Simulation summary

According to the Bethe-Salpeter equation (on r²SCAN's bands, from G0W0's gap), double perovskite cesium sodium scandium chloride (space group Fm$\bar{3}$m) has a computed excitation energy of the lowest bright exciton (using the G0W0 quasiparticle gap) of 5.90 eV.
According to r²SCAN+rVV10, AgSbTe (space group C2/m) has a cell volume per atom of 27.9 A^3/atom.
According to r²SCAN+rVV10, for one domain at 0 K, alpha-gallium nitride has a magnitude of the longitudinal piezoelectric coefficient d$_{33}$ along c of 2.7 pC/N.
According to GGA-PBEsol, In$_{6}$Se$_{7}$ (space group P2$_{1}$/m) has a magnetic moment per atom of 0.00 μ_B/atom.